surface reaction NH2(a) → NH(a) + H(a) on the Si termination of hexagonal MoSi2(10-11); rev-vdW-DF2 (remark: this method missed its lab check); transition-state energy relative to the adsorbed reactant: 1.36 eV
the reaction CH3OH* → CH3* + OH* on Ir(111) precovered with 13.6 F per nm², 1.03 nm² cell; r2SCAN+rVV10//rev-vdW-DF2 (remark: the same calculation in rev-vdW-DF2 missed its lab check on clean surfaces' barriers; only an estimate, as no saddle converged); transition-state energy relative to the adsorbed reactant: 1.33 eV; reverse barrier referenced to the products adsorbed separately: 0.79 eV; ΔETS relative to the clean surface (gas-phase reference for both): -2.40 eV
reaction Cu(cyclo[CCHCHCHCH])* → Cu* + cyclo[CCHCHCHCH]* on Al-terminated θ-CuAl2(001); optB88-vdW//rev-vdW-DF2 (remark: the same calculation in rev-vdW-DF2 missed its lab check; the saddle has no imaginary mode on a rigid slab; the surface itself rearranges); transition-state energy relative to the adsorbed reactant: 0.13 eV
elementary step TiHF3* → TiF3* + H* on the Al-terminated (110) surface of γ-TiAl; optB88-vdW//rev-vdW-DF2 (remark: the same calculation in rev-vdW-DF2 missed its lab check; the saddle is mainly another motion than the bond's breaking); transition-state energy relative to the adsorbed reactant: 0.57 eV